Simulation summary

Calculations on monoclinic Ba1 In1 O5 Ta1 [C2/c] with r2SCAN yield a static dielectric constant of 39.8.